DFT results

r2SCAN+rVV10 run on bare C54-TiSi2(001), HfCl4 adsorbed on a full inhibitor layer of trimethoxy(propyl)silane (bound by Si(nPr)(OMe)3 → SiC5H13O2* + CH3O*; 1.3 per nm²), 1.57 nm² cell (remark: not checked against measurements; the slab has a lower form) finished: molecular adsorption energy (negative if bound) = -1.35 eV
HSE06 + one-dimensional multiphonon theory run on 4H-silicon carbide (space group P63mc, No. 186), titanium interstitial (Ti_i), net magnetization 2 μB (q = +2), 3 μB (q = +1) (remark: other routes probably dominate; depends on where the coupling is taken; such values missed their lab check badly, and real capture can be far faster) finished: direct multiphonon capture cross-section at 300 K (electron capture at charge +2) = 7.5e-20 cm², direct multiphonon capture cross-section at 150 K (electron capture at charge +2) = 1e-19 cm², direct multiphonon capture cross-section at 450 K (electron capture at charge +2) = 9.5e-20 cm², direct multiphonon capture coefficient at 300 K (electron capture at charge +2) = 1.5e-12 cm³/s, activation energy of the capture cross-section near 300 K (electron capture at charge +2) = 0.00 eV